{"formula": "cubic TiN(100) on top of cubic MgAl2O4(100)", "xc": "r2SCAN+rVV10 with HSE06 band edges", "remark": "this method failed a lab check: a barrier's change between two metals on one substrate", "electron barrier height [eV]": 2.55, "hole barrier height [eV]": 4.72}
{"formula": "ScPd2Ga on AlN(10-10)", "xc": "r2SCAN with HSE06 band edges", "remark": "this method failed its lab check", "electron barrier height [eV]": 2.02, "hole barrier height [eV]": 3.59}
{"formula": "junction between InP and MgSSe (Se fraction 0.875) on InP(110)", "xc": "HSE06 with spin–orbit coupling", "valence band offset Ev(first layer) − Ev(second layer) [eV]": 1.443, "calculated bandgap of the first layer [eV]": 1.384, "calculated bandgap of the second layer [eV]": 3.573}
{"formula": "RuAl(110) on LiF(001) (rock salt structure)", "xc": "r2SCAN+rVV10 with HSE06 band edges", "electron barrier height [eV]": 6.34}
{"formula": "VSn2 on AlGaN2(10-10)", "xc": "r2SCAN with HSE06 band edges", "remark": "this method failed its lab check", "electron barrier height [eV]": 2.20, "hole barrier height [eV]": 1.99}
{"formula": "cubic ZrN(100) on a tetragonal Mo2N(001) substrate", "xc": "r2SCAN+rVV10", "work of interfacial separation [J m⁻²]": 2.33, "shortest interatomic distance across the interface [angstrom]": 2.32, "contact potential across the interface [eV]": -1.62}
{"formula": "cubic Cr(100) on an orthorhombic KO(010) substrate", "xc": "r2SCAN+rVV10", "shortest interatomic distance across the interface [angstrom]": 2.08, "interfacial dipole shift [eV]": 3.11}
{"formula": "cubic GeTe(110) on a tetragonal Ba3SiO5(112) substrate", "xc": "r2SCAN+rVV10", "work of interfacial separation [J m⁻²]": 0.55, "shortest interatomic distance across the interface [angstrom]": 1.85, "interfacial dipole shift [eV]": 2.15}
{"formula": "MoIr on SiGe(110)", "xc": "r2SCAN with HSE06 band edges", "remark": "this method failed its lab check", "electron barrier height [eV]": 0.75, "hole barrier height [eV]": 0.28}
{"formula": "cubic Ni(100) on an orthorhombic K2S3(010) substrate", "xc": "r2SCAN+rVV10", "shortest interatomic distance across the interface [angstrom]": 2.16, "interfacial dipole shift [eV]": 1.44}
{"formula": "tetragonal CdSnP2(100)/tetragonal ZnSnP2(100) heterostructure, coincidence cell 2", "xc": "r2SCAN+rVV10", "remark": "not checked against measurements", "valence band offset Ev(film) − Ev(substrate) [eV]": -0.07, "conduction band offset Ec(film) − Ec(substrate) [eV]": -0.53}
{"formula": "cubic HfN(100) on a tetragonal YVO4(110) substrate", "xc": "r2SCAN+rVV10", "shortest interatomic distance across the interface [angstrom]": 2.05, "interfacial dipole shift [eV]": -2.48}